First-principles data

When KSnH (Ama2) is calculated with PET-OMAD-S (machine-learned potential), the K_0 is 15 GPa.

We ran LDA on L21 MnCo2Ge (under biaxial strain of -1.5% in the (001) plane) and found that its density of states N(E) averaged over approximately E_F ± 0.2 eV is 0.379 states/eV per atom, its average electron speed at the Fermi level is 4.397 10⁵ m/s, its spin polarisation near the Fermi level is 66.93 % and its maximum local spin moment is 2.862 μB. Measurements on unstrained MnCo2Ge (L21, Fm-3m) find an ordered moment of 3.6 μB (for Mn).

We ran PBEsol on orthorhombic PdSn and found that its theoretical energy gap is 0.0 eV. When it is measured, the band gap is 0 eV (B31, a metal, no gap).

When InAl2SbAs2 (Cm) is calculated with r²SCAN (remark: without LO-TO splitting), the highest-frequency Γ mode without LO–TO splitting is 351 cm-1.

When MgTe (R-3m) (+0.5% biaxial strain in the (0001) plane) is calculated with DD-r2SCANH, the theoretical energy gap is 3.3 eV. Experimentally, unstrained MgTe (phase not stated) has a band gap of 3.6 eV.

We ran SCAN+rVV10 on Mo2N (P-31m) and found that its density of states N(E) averaged over approximately E_F ± 0.2 eV is 0.626 states/eV per atom.

When VTaCSe2 (P3m1) is calculated with rVV10, the cell volume per atom is 17 Å³/atom.

We ran RS-DDH on KLuSe2 (P-3m1) (+1% biaxial strain in the (10-10) plane) and found that its theoretical energy gap is 3.3 eV.

We ran HSE06 on Zn2LaAs2 (P-3m1) and found that its ΔE_f is -0.8 eV per atom.

We ran HSE06 on Ba2MnO2Cl2 (I4/mmm) (remark: not the ground state) and found that its theoretical energy gap is 1.5 eV.

We ran PBEsol on Lu4Ti2MgZnN2 (I4/mmm) (lattice parameters set to Sc4Ti2MgZnN2 values) and found that its density of states N(E) averaged over approximately E_F ± 0.2 eV is 0.614 states/eV per atom.

When CdCN2 (R-3m) (+1.5% shear strain between [0001] and [11-20]) is calculated with r²SCAN, the lowest zone-center optical phonon frequency (negative if imaginary) is 195.8 cm-1.

We ran r²SCAN on ZnAlAsSe (R3m) and found that its electron effective mass is 0.14 m₀.

When BeAg2TiSe4 (I-4) (at 1 GPa) is calculated with HSE06, the cell volume per atom is 23 Å³/atom.

We ran r²SCAN on YNbS4 (P2/c) and found that its cell volume per atom is 22 Å³/atom.

We ran r²SCAN on MoZnAl2 (I4/mmm) (remark: doubtful) and found that its c-axis Drude plasma frequency is 1.989 eV.